First-principles data

- low-density amorphous InGaZnO4 (5.53 g/cm³), Ga atom (bonded to 4 O; 3.01 Å from the defect) at interstitial H (charge -1; as a hydroxyl; nearest metals Ga at 2.3 Å, Ga at 2.4 Å, Ga at 3.0 Å, Ga at 3.0 Å and Ga at 3.1 Å): DFT (r2SCAN) (remark: not checked against measurements; a learned potential made the glass; metals trap two of the electrons, and in HSE06 such forms are almost never as stable as charge +1; includes a lasting rearrangement of the glass; without the cell's charged background, about 0.2 eV higher per unit of positive charge; with the core hole its sign may differ) initial-state Ga 1s binding energy relative to the average for gallium in the defect-free film 0.10 eV, initial-state Ga 1s core-level binding energy shift relative to the same atom in the defect-free structure 0.15 eV
- amorphous multicomponent oxide with In, Ga and Zn cations in a mole ratio of 1:1:4, Ga atom (bonded to 4 O; 3.52 Å from the defect) at an O vacancy holding two H (charge +2; as one H on metal and a hydroxyl; the missing O was bonded to 1 In and 3 Zn; nearest metals Zn at 1.9 Å, Zn at 2.0 Å, Zn at 2.4 Å, In at 2.6 Å and Ga at 3.1 Å): DFT (r2SCAN) (remark: not checked against measurements; a learned potential made the glass; without the cell's charged background, about 0.2 eV higher per unit of positive charge; with the core hole its sign may differ) initial-state Ga 1s binding energy relative to the average for gallium in the defect-free film -0.44 eV, initial-state Ga 1s core-level binding energy shift relative to the same atom in the defect-free structure -0.18 eV